Calculated properties

Crystal, System, Functional, Remark, Result
amorphous In-Zn oxide (In:Zn = 2:1), "12 O atoms (those within 4 Å of the defect) at an O vacancy holding one H (charge +1; as H on metal; the missing O was bonded to 3 In; nearest metals In at 2.0 Å, In at 2.3 Å, In at 3.4 Å, In at 3.6 Å and In at 3.8 Å)", DFT (r2SCAN), "not checked against measurements; a learned potential made the glass; without the cell's charged background, about 0.2 eV higher per unit of positive charge", mean initial-state O 1s binding-energy shift (relative to the same atoms without the defect) -0.01 eV
amorphous ternary oxide containing indium and zinc in a mole ratio of 5 to 1, "13 O atoms (those within 4 Å of the defect) at an O vacancy holding one H (charge +1; as H on metal; the missing O was bonded to 2 In and 1 Zn; nearest metals Zn at 1.9 Å, In at 2.2 Å, In at 2.6 Å, Zn at 2.7 Å and In at 3.3 Å)", DFT (r2SCAN), "not checked against measurements; a learned potential made the glass; includes a lasting rearrangement of the glass; without the cell's charged background, about 0.2 eV higher per unit of positive charge", mean initial-state O 1s binding-energy shift (relative to the same atoms without the defect) 0.01 eV
amorphous Ga-Zn oxide (Ga:Zn = 1:1), "12 O atoms (those within 4 Å of the defect) at an O vacancy (charge 0; the missing O was bonded to 2 Ga and 1 Zn; nearest metals Ga at 1.6 Å, Zn at 1.7 Å, Ga at 2.8 Å, Zn at 3.0 Å and Ga at 3.2 Å)", DFT (r2SCAN), not checked against measurements; a learned potential made the glass, mean initial-state O 1s binding-energy shift (relative to the same atoms without the defect) -0.13 eV
amorphous Al2O3 on an amorphous InGa3Zn2O8 substrate, model's 6 O atoms bonded to two Al and one Ga in the amorphous Al2O3 in a stack, PBEsol on HSE06 geometries, atoms' shifts narrowly missed their lab check; one small model of the interface, mean initial-state O 1s binding-energy shift (relative to the mean line inside the amorphous Al2O3) 0.50 eV; lowest initial-state O 1s binding-energy shift (relative to the mean line inside the amorphous Al2O3) -0.07 eV; highest initial-state O 1s binding-energy shift (relative to the mean line inside the amorphous Al2O3) 1.02 eV
amorphous In-Ga-Zn oxide (In:Ga:Zn = 2:1:3), "90 O atoms, defect-free, quenched sample 6", DFT (r2SCAN), not checked against measurements; a learned potential made the glass, "mean initial-state O 1s binding-energy shift (of the 3 bonded to 2 Ga and 1 Zn, relative to the mean of all) 0.04 eV; mean initial-state O 1s binding-energy shift (of the 3 bonded to 1 Ga and 3 Zn, relative to the mean of all) 0.34 eV; mean initial-state O 1s binding-energy shift (of the 5 bonded to 2 In and 1 Ga, relative to the mean of all) -0.16 eV; mean initial-state O 1s binding-energy shift (of the 3 bonded to 2 In, 1 Ga and 1 Zn, relative to the mean of all) 0.23 eV; mean initial-state O 1s binding-energy shift (of the 14 bonded to 2 In and 2 Zn, relative to the mean of all) 0.02 eV; mean initial-state O 1s binding-energy shift (of the 8 bonded to 3 In and 1 Zn, relative to the mean of all) -0.14 eV"
amorphous ternary oxide containing indium and gallium in a mole ratio of 1 to 5, "12 O atoms (those within 4 Å of the defect) at an O vacancy (charge +2; the missing O was bonded to 3 Ga; nearest metals Ga at 1.8 Å, Ga at 1.9 Å, Ga at 3.3 Å, Ga at 3.5 Å and Ga at 3.6 Å)", DFT (r2SCAN), "not checked against measurements; a learned potential made the glass; includes a lasting rearrangement of the glass; without the cell's charged background, about 0.2 eV higher per unit of positive charge", mean initial-state O 1s binding-energy shift (relative to the same atoms without the defect) 0.23 eV
amorphous ternary oxide containing gallium and zinc in a mole ratio of 5 to 1, "13 non-hydroxyl O atoms (those within 4 Å of the defect) at interstitial H (charge -1; as a hydroxyl; nearest metals Ga at 2.3 Å, Ga at 2.4 Å, Ga at 2.6 Å, Zn at 2.7 Å and Ga at 3.1 Å)", DFT (r2SCAN), "not checked against measurements; a learned potential made the glass; metals trap two of the electrons; without the cell's charged background, about 0.2 eV higher per unit of positive charge", mean initial-state O 1s binding-energy shift (relative to the same atoms without the defect) -0.19 eV
amorphous 1:4:1 indium-gallium-zinc oxide, "11 O atoms (those within 4 Å of the defect) at an O vacancy (charge +2; the missing O was bonded to 3 Ga; nearest metals Ga at 2.3 Å, Ga at 2.3 Å, Ga at 2.9 Å, Zn at 3.0 Å and Ga at 3.0 Å)", DFT (r2SCAN), "not checked against measurements; a learned potential made the glass; includes a lasting rearrangement of the glass; without the cell's charged background, about 0.2 eV higher per unit of positive charge", mean initial-state O 1s binding-energy shift (relative to the same atoms without the defect) 0.11 eV
amorphous ternary oxide containing gallium and zinc in a mole ratio of 2 to 1, "12 O atoms (those within 4 Å of the defect) at an O vacancy (charge +2; the missing O was bonded to 2 Ga and 2 Zn; nearest metals Ga at 2.1 Å, Zn at 2.2 Å, Ga at 2.4 Å, Ga at 3.5 Å and Zn at 3.5 Å)", DFT (r2SCAN), "not checked against measurements; a learned potential made the glass; includes a lasting rearrangement of the glass; without the cell's charged background, about 0.2 eV higher per unit of positive charge", mean initial-state O 1s binding-energy shift (relative to the same atoms without the defect) 0.14 eV
HfO2/SiO2 on Si0.5Ge0.5(001) strained to Si, model's 6 O atoms bonded to one Hf and one Si in the amorphous SiO2 on the channel's upper face in a stack, PBEsol on HSE06 geometries, atoms' shifts narrowly missed their lab check; one small model of the interface; the alloy is an ordered stand-in, mean initial-state O 1s binding-energy shift (relative to the mean line inside the amorphous SiO2 on the channel's upper face) -0.52 eV; lowest initial-state O 1s binding-energy shift (relative to the mean line inside the amorphous SiO2 on the channel's upper face) -0.96 eV; highest initial-state O 1s binding-energy shift (relative to the mean line inside the amorphous SiO2 on the channel's upper face) -0.15 eV
amorphous In-Ga-Zn oxide (In:Ga:Zn = 1:3:6), "11 O atoms (those within 4 Å of the defect) at interstitial H (charge -1; as H on metal; nearest metals Zn at 1.6 Å, In at 2.2 Å, Zn at 2.6 Å, Ga at 2.7 Å and Ga at 3.1 Å)", DFT (r2SCAN), "not checked against measurements; a learned potential made the glass; usually not the lowest form at this charge; includes a lasting rearrangement of the glass; without the cell's charged background, about 0.2 eV higher per unit of positive charge", mean initial-state O 1s binding-energy shift (relative to the same atoms without the defect) -0.08 eV
amorphous In-Ga-Zn oxide (In:Ga:Zn = 5:1:3), "12 non-hydroxyl O atoms (those within 4 Å of the defect) at interstitial H (charge -1; as a hydroxyl; nearest metals In at 2.5 Å, In at 2.6 Å, In at 2.6 Å, Ga at 2.7 Å and Zn at 3.0 Å)", DFT (r2SCAN), "not checked against measurements; a learned potential made the glass; it may ionize in a larger cell; metals trap two of the electrons, and in HSE06 such forms are almost never as stable as charge +1; without the cell's charged background, about 0.2 eV higher per unit of positive charge", mean initial-state O 1s binding-energy shift (relative to the same atoms without the defect) 0.02 eV
amorphous ternary oxide containing indium and gallium in a mole ratio of 2 to 1, "108 O atoms, quenched structure 6, no defects", DFT (r2SCAN), not checked against measurements; a learned potential made the glass, "mean initial-state O 1s binding-energy shift (of the 3 bonded to 3 Ga, relative to the mean of all) -0.04 eV; mean initial-state O 1s binding-energy shift (of the 28 bonded to 2 In and 1 Ga, relative to the mean of all) -0.15 eV; mean initial-state O 1s binding-energy shift (of the 11 bonded to 2 In and 2 Ga, relative to the mean of all) 0.27 eV; mean initial-state O 1s binding-energy shift (of the 14 bonded to 3 In, relative to the mean of all) -0.18 eV; mean initial-state O 1s binding-energy shift (of the 25 bonded to 3 In and 1 Ga, relative to the mean of all) 0.15 eV; mean initial-state O 1s binding-energy shift (of the 14 bonded to 4 In, relative to the mean of all) 0.06 eV"
amorphous 10:1:1 indium-gallium-zinc oxide, "12 O atoms (those within 4 Å of the defect) at an O vacancy holding one H (charge +1; as H on metal; the missing O was bonded to 2 In and 1 Ga; nearest metals Ga at 2.0 Å, In at 2.3 Å, In at 2.7 Å, Zn at 3.7 Å and Ga at 3.8 Å)", DFT (r2SCAN), "not checked against measurements; a learned potential made the glass; without the cell's charged background, about 0.2 eV higher per unit of positive charge", mean initial-state O 1s binding-energy shift (relative to the same atoms without the defect) 0.11 eV
amorphous ternary oxide containing gallium and zinc in a mole ratio of 1 to 5, "11 O atoms (those within 4 Å of the defect) at an O vacancy (charge 0; the missing O was bonded to 4 Zn; nearest metals Zn at 1.3 Å, Zn at 1.7 Å, Zn at 1.8 Å, Zn at 2.9 Å and Zn at 3.5 Å)", DFT (r2SCAN), not checked against measurements; a learned potential made the glass, mean initial-state O 1s binding-energy shift (relative to the same atoms without the defect) -0.08 eV
amorphous 2:1:1 indium-gallium-zinc oxide, "15 O atoms (those within 4 Å of the defect) at interstitial H (charge -1; as H on metal; nearest metals In at 1.8 Å, Ga at 1.9 Å, Ga at 2.7 Å, Ga at 3.2 Å and In at 3.2 Å)", DFT (r2SCAN), "not checked against measurements; a learned potential made the glass; the structure isn't a minimum in HSE06; usually not the lowest form at this charge; includes a lasting rearrangement of the glass; without the cell's charged background, about 0.2 eV higher per unit of positive charge", mean initial-state O 1s binding-energy shift (relative to the same atoms without the defect) -0.14 eV